DFT results

- Li3MgPt4Zn4 (Cm): LDA electronic DOS in a window of about ±0.4 eV centered on the Fermi energy 0.247 states/eV per atom
- Zn₇Ru (Fm3̄m), uniaxial strain ε = +2% along [001]: LDA electronic DOS in a window of about ±0.2 eV centered on the Fermi energy 0.489 states/eV per atom
- Nb₉AsO₂₅ (P4/n), uniaxial strain ε = +3% along [110]: PET-MAD-S 1.6 (machine-learned potential) mean atomic volume 13.7 A^3/atom
- TiGeO4 (I-4), +1.5% biaxial strain in the (001) plane: DD-RSH-CAM calculated band-gap energy 9.42 eV
- Sb2TeSeS (C2/m): rev-vdW-DF2 mean Sb-site bond distance (CN = 6) 2.909 angstrom
- AlHg₂RbTe₄ (I222): r²SCAN bulk modulus 14 GPa
- Ga₂Ni₃Sc (P6₃/mmc): BLYP electronic DOS in a window of about ±0.4 eV centered on the Fermi energy 0.511 states/eV per atom
- Br (Cmce): evGW0@r²SCAN calculated lowest direct bandgap 3.745 eV